Computed values

HfNb6Mo5 in P4/mmm by PBEsol -> density 10.03 g/cm³, states at Fermi level 0.93 per eV per atom
copper tantalum telluride in Fmm2 by r2SCAN -> density 6.88 g/cm³, energy above competing phases 73 meV/atom, cohesive energy 3.84 eV/atom
BaPd2Sb2 in P4/nmm by r2SCAN -> density 8.03 g/cm³, energy above competing phases -32 meV/atom, cohesive energy 3.93 eV/atom, states at Fermi level 0.51 per eV per atom
MnCrVO6 in P-421m by r2SCAN+U -> density 4.89 g/cm³, energy above competing phases 40 meV/atom
gallium phosphide in R3m by r2SCAN -> density 4.13 g/cm³, energy above competing phases 6 meV/atom, cohesive energy 3.63 eV/atom [experimental value: GaP (F-43m): cohesive energy = 3.56 eV per atom; GaP (zincblende, F-43m): density = 4.13 g/cm³ (300 K)]
NaSrCaAu2 in P42/mnm by r2SCAN -> density 6.52 g/cm³, energy above competing phases 28 meV/atom, cohesive energy 2.99 eV/atom, states at Fermi level 0.46 per eV per atom
Sr4Hf3Si(BO3)8 in R-3 by r2SCAN -> density 4.95 g/cm³, energy above competing phases 37 meV/atom, cohesive energy 6.81 eV/atom
Cu3Mg2TaO6 in C2/m by r2SCAN+U -> density 6.05 g/cm³